AuPO₃ (space group C2/c) | r2SCAN+rVV10 | average volume per atom 15.1 Å³/atom
In3GaO6 (space group Pnma) | the study of doping limits (r2SCAN, against HSE06's band edges) | upper limit of the Fermi level under n-type doping, measured down from the CBM -2.05 eV